* MgGeN2 (P3m1), +1.5% biaxial strain in the (0001) plane, other dimensions held: PBEsol energy difference ΔE with respect to the unstrained lattice 5.515 meV per atom, average in-plane normal stress (+ tensile, − compressive) 4.812 GPa
* LiF (Fm-3m), +2% biaxial strain in the (111) plane: PET-MAD-S 1.6 (machine-learned potential) energy difference ΔE with respect to the unstrained lattice 3.281 meV per atom, average in-plane normal stress (+ tensile, − compressive) 3.149 GPa
* TiSi3C4 (P-4m2), +2% biaxial strain in the (001) plane: PET-OMat-S (machine-learned potential) energy difference ΔE with respect to the unstrained lattice 9.248 meV per atom, average in-plane normal stress (+ tensile, − compressive) 6.403 GPa
* AlBP2 (R3m), -2% strain applied along the [11-20] axis: PET-OMat-S (machine-learned potential) energy difference ΔE with respect to the unstrained lattice 3.422 meV per atom, uniaxial stress (tension positive) -3.365 GPa
* zinc(II) oxide (F-43m), +2% (111) biaxial strain: LDA energy difference ΔE with respect to the unstrained lattice 7.256 meV per atom, average in-plane normal stress (+ tensile, − compressive) 5.024 GPa
* SnSi5 (I-4m2), ε_biax = +3% in the (001) plane, all other strains zero: LAK energy difference ΔE with respect to the unstrained lattice 23.61 meV per atom, average in-plane normal stress (+ tensile, − compressive) 5.222 GPa
* Ti2AlN (P6_3/mmc), -0.5% (0001) biaxial strain: CHGNet 0.3.0 (machine-learned potential) energy difference ΔE with respect to the unstrained lattice 0.620 meV per atom, average in-plane normal stress (+ tensile, − compressive) -1.496 GPa
* Ge2Si (I41/amd), +1% biaxial strain in the (001) plane: optB86b-vdW energy difference ΔE with respect to the unstrained lattice 1.815 meV per atom, average in-plane normal stress (+ tensile, − compressive) 1.273 GPa
* γ-TiCu, ε_biax = +3% in the (001) plane, all other strains zero: EAM (force field) energy difference ΔE with respect to the unstrained lattice 16.42 meV per atom, average in-plane normal stress (+ tensile, − compressive) 5.382 GPa
* gallium(III) nitride, -1% strain applied along the [0001] axis: PBE+rVV10L energy difference ΔE with respect to the unstrained lattice 1.238 meV per atom, uniaxial stress (tension positive) -3.281 GPa
* aluminum nitride, ε_biax = +4.5% in the (0001) plane, all other strains zero: PET-OMAD-S (machine-learned potential) energy difference ΔE with respect to the unstrained lattice 59.84 meV per atom, average in-plane normal stress (+ tensile, − compressive) 18.47 GPa
* antifluorite lithium sulphide, -3% strain applied along the [111] axis: PBE energy difference ΔE with respect to the unstrained lattice 3.585 meV per atom, uniaxial stress (tension positive) -2.494 GPa
* CsBr2F (P4/mmm), +1% (001) biaxial strain: PBEsol energy difference ΔE with respect to the unstrained lattice 0.544 meV per atom, average in-plane normal stress (+ tensile, − compressive) 0.293 GPa
* fluorite-type PtGa2 (Fm-3m), +1% biaxial strain in the (110) plane: PBE (remark: doubtful) energy difference ΔE with respect to the unstrained lattice 1.992 meV per atom
* MgZn2O3 (P3m1), +1% uniaxial strain along [0001]: PBE+D3 (remark: doubtful: the cell isn't fully relaxed) energy difference ΔE with respect to the unstrained lattice 0.835 meV per atom, uniaxial stress (tension positive) 1.624 GPa
* CuAu-ordered Ga2PAs, ε_biax = -3% in the (001) plane, all other strains zero: r2SCAN energy difference ΔE with respect to the unstrained lattice 24.75 meV per atom, average in-plane normal stress (+ tensile, − compressive) -6.509 GPa
* GaAl2P2Sb (P3m1), +2% uniaxial strain along [0001]: LDA energy difference ΔE with respect to the unstrained lattice 3.759 meV per atom, uniaxial stress (tension positive) 2.694 GPa
* alpha′-Ag3In, -1.5% (001) biaxial strain: PBEsol (remark: doubtful: the k-mesh, or the interpolation on it, may be too coarse) energy difference ΔE with respect to the unstrained lattice -0.860 meV per atom, average in-plane normal stress (+ tensile, − compressive) -0.380 GPa
* wurtzite ZnS (P63mc), +1% uniaxial strain along [0001], other dimensions held: PBEsol energy difference ΔE with respect to the unstrained lattice 0.471 meV per atom, uniaxial stress (tension positive) 1.453 GPa
* antifluorite sodium selenide, +3% (001) biaxial strain: PBE energy difference ΔE with respect to the unstrained lattice 6.102 meV per atom, average in-plane normal stress (+ tensile, − compressive) 1.405 GPa
* rhombohedral BaTiO3 (R3m), +3% uniaxial strain along [0001], other dimensions held: PET-MAD-S 1.6 (machine-learned potential) energy difference ΔE with respect to the unstrained lattice 7.939 meV per atom, uniaxial stress (tension positive) 6.197 GPa
* GaBP2 (P-4m2), -0.5% biaxial strain in the (001) plane: optB88-vdW energy difference ΔE with respect to the unstrained lattice 0.554 meV per atom, average in-plane normal stress (+ tensile, − compressive) -1.085 GPa
* MoSi2-type TaNi2, uniaxially strained by +2% along [110], zero transverse strain: EAM (force field) (remark: doubtful: it relaxed to a cell whose proportions differ from the given one's by over 8%) energy difference ΔE with respect to the unstrained lattice 4.067 meV per atom, uniaxial stress (tension positive) 5.074 GPa
* CaCd2P2 (P-3m1), +2.4% biaxial strain in the (0001) plane: PBEsol energy difference ΔE with respect to the unstrained lattice 10.23 meV per atom, average in-plane normal stress (+ tensile, − compressive) 3.201 GPa